Simulation summary

rVV10 gives a two-dimensional crystal of monoclinic S6 Ta1 Zr2 (No. 12) (1 layer) a density of states N(E) averaged over approximately E_F ± 0.2 eV of 0.372 states/eV per atom. r2SCAN predicts that a slab cut parallel to the (101) plane of F1 I1 Rb1 (about 8 Å thick (on the ordered crystal's own axes)) has a theoretical electronic band gap of 1.9 eV.